Calculated properties

Be2MnBr6 (space group Ibam) by r²SCAN+U+rVV10 => Be–Br nearest-neighbor distance 2.18 Å, Mn–Br nearest-neighbor distance 2.52 Å
CaAuF5 (space group P-1) by r2SCAN => average electron effective mass 7.30 m₀